Formula & System & Method & Remark & Result \\
\hline
bare (100) face of TiN & reaction MoCl5 → MoCl4* + Cl* at a full inhibitor layer of methanesulfonic acid (bound by MeSO3H → CH3SO3* + ½ H2; 5.6 per nm²), less one molecule per cell,, A = 1.78 nm² per cell & optB88-vdW//r2SCAN+rVV10 & not checked against measurements; from a constrained structure, not a true saddle; the adsorbed precursor is ionized, so this holds only at about one per cell & Ea from the adsorbed state 0.47 eV \\
clean (111) facet of Cu & reaction Ru(acac)3 → C15H20O6Ru* + H* (by C-H scission; Ru(acac)3 = tris(acetylacetonato)ruthenium), A = 1.48 nm² per cell & r2SCAN+rVV10 & this method missed its lab check on barriers; a lower, reacted state exists & Ea from the adsorbed state 0.74 eV \\
HfO2(-111) (monoclinic, chlorinated, terminal Cl 2.3/nm², bridging Cl 6.9/nm²) & reaction Cl* + Hf(NEtMe)4 → NEtMe* + HfCl(NEtMe)3 (Hf(NEtMe)4 = tetrakis(ethylmethylamido)hafnium), A = 1.31 nm² per cell & HSE06-D3(BJ)//r2SCAN+rVV10 & r2SCAN+rVV10 missed its lab check on barriers; includes the strain of a crowded layer & Ea from the adsorbed state 1.64 eV; apparent activation energy relative to the separated reactants 0.64 eV \\
clean (111) facet of Rh & reaction SiMe3(NMe2) → SiMe3* + NMe2* (SiMe3(NMe2) = (dimethylamino)trimethylsilane), A = 0.99 nm² per cell & RPBE//r2SCAN+rVV10 & r2SCAN+rVV10 missed its lab check on barriers; from a constrained structure, not a true saddle; its electronic state is in doubt; r2SCAN+rVV10's magnetism here may be an artefact & Ea from the adsorbed state 0.13 eV; apparent activation energy relative to the separated reactants 0.77 eV \\
clean (111) facet of Pt & reaction C5H4N* + H2O → pyridine + OH* at a full inhibitor layer of pyridine (bound by pyridine → C5H4N* + ½ H2; 4.2 per nm²), A = 1.67 nm² per cell & RPBE//r2SCAN+rVV10 & r2SCAN+rVV10 missed its lab check on layers' densities and losses & Ea from the adsorbed state 2.25 eV; apparent activation energy relative to the separated reactants 2.29 eV; reaction energy from the separated reactants to the adsorbed products 1.60 eV; ΔE, separated reactants → separated products 0.40 eV; E_des of the gaseous product -1.20 eV \\
amorphous Si3N4 with 4.3 NH2 and 4.3 NH per nm², carrying the product of N-H* + Ru(EtCp)(NC4H4) → N-Ru(EtCp)* + pyrrole & reaction Ru(EtCp)* + H2 → RuH* + EtCpH, A = 1.16 nm² per cell & optB88-vdW//r2SCAN+rVV10 & not checked against measurements; a lower path may exist; its edge-sharing tetrahedra may be unusually reactive; one patch of a glass that a learned potential made; the precursor's own reaction is doubtful; the saddle covers only part of the step; the slab has a lower form & Ea from the adsorbed state 0.89 eV; apparent activation energy relative to the separated reactants 0.76 eV \\
α-cristobalite SiO2(101) slab with 4.9 Si-H terminations per nm² of surface & reaction Mo(PhEt)2 → Mo(PhEt)* + PhEt (Mo(PhEt)2 = bis(ethylbenzene)molybdenum), A = 1.63 nm² per cell & rev-vdW-DF2//r2SCAN+rVV10 & r2SCAN+rVV10 missed its lab check on barriers; a lower path may exist; from a constrained structure, not a true saddle & Ea from the adsorbed state 2.60 eV; apparent activation energy relative to the separated reactants 2.06 eV \\
clean (10-10) facet of Ru & reaction Hf(NMe2)4 → C8H23HfN4* + H* (by C-H scission; Hf(NMe2)4 = tetrakis(dimethylamido)hafnium), A = 0.92 nm² per cell & optB88-vdW//r2SCAN+rVV10 & r2SCAN+rVV10 missed its lab check on barriers; crowded by its periodic images; its electronic state is in doubt; r2SCAN+rVV10's magnetism here may be an artefact & Ea from the adsorbed state 0.33 eV; apparent activation energy relative to the separated reactants -3.81 eV \\
disordered RuO2 layer on Ru(0001), with 3.8 OH per nm² (a model of ruthenium's native oxide) & reaction Ru(EtCp)2 → Ru(EtCp)* + EtCp* (Ru(EtCp)2 = bis(ethylcyclopentadienyl)ruthenium), A = 1.57 nm² per cell & rev-vdW-DF2//r2SCAN+rVV10 & r2SCAN+rVV10 missed its lab check on barriers; a lower path may exist; its electronic state is in doubt; one patch of a glass that a learned potential made; the saddle covers only part of the step & Ea from the adsorbed state 1.78 eV; apparent activation energy relative to the separated reactants 0.75 eV \\
silicon (100) surface, 2×1 dimer reconstruction, with one chlorine atom on each dimer atom & reaction Cl* + MoOCl4 → MoOCl5* (bound by one of its O in the place of that Cl), A = 1.18 nm² per cell & optB88-vdW//r2SCAN+rVV10 & r2SCAN+rVV10 missed its lab check on barriers & Ea from the adsorbed state 0.95 eV; apparent activation energy relative to the separated reactants 0.37 eV \\
Si-OH/Ge-H-terminated Si0.5Ge0.5(100), every dimer having OH on its Si and H on its Ge, on alternate sides of the row & reaction O-H* + HfCl4 → O-HfCl3* + HCl, A = 1.22 nm² per cell & optB88-vdW//r2SCAN+rVV10 & r2SCAN+rVV10 missed its lab check on barriers; one random arrangement of the alloy & Ea from the adsorbed state 0.69 eV; apparent activation energy relative to the separated reactants -0.53 eV \\
(2×1) oxygen-covered W(110) surface (½ ML in threefold sites) & reaction Mo(CO)6 → Mo(CO)5* + CO*, A = 1.13 nm² per cell & RPBE//r2SCAN+rVV10 & r2SCAN+rVV10 missed its lab check on barriers; a bond of the adsorbed molecule is much longer than in the gas & Ea from the adsorbed state 0.35 eV \\
clean (110) facet of Mo & reaction C8H17S* → C8H16 + SH* at a full inhibitor layer of 1-octanethiol (bound by OctSH → C8H17S* + ½ H2; 5.9 per nm²), A = 1.54 nm² per cell & r2SCAN+rVV10 & this method missed its lab check on layers' densities and losses; a higher saddle may lie on the way & activation barrier 2.05 eV \\
bare TaN(100) (cubic, distorted) & reaction MoO2Cl2 → MoO2Cl* + Cl* at a full inhibitor layer of pyridine (bound by pyridine → C5H4N* + ½ H2; 5.2 per nm²), A = 1.54 nm² per cell & optB88-vdW//r2SCAN+rVV10 & not checked against measurements; the adsorbed precursor is ionized, so this holds only at about one per cell; the ideal slab's distortion is peculiar to this cell; the reference layer relaxed to a lower form & Ea from the adsorbed state 2.87 eV \\
amorphous MoO3 with 4.1 × 10¹⁴ OH/cm² (model of Mo native oxide) & reaction Hf(MeCp)2Me2 → Hf(MeCp)2Me* + Me* (Hf(MeCp)2Me2 = dimethylbis(methylcyclopentadienyl)hafnium), A = 1.46 nm² per cell & HSE06-D3(BJ)//r2SCAN+rVV10 & r2SCAN+rVV10 missed its lab check on barriers; from a constrained structure, not a true saddle; one patch of a glass that a learned potential made & Ea from the adsorbed state 0.90 eV; apparent activation energy relative to the separated reactants -0.04 eV \\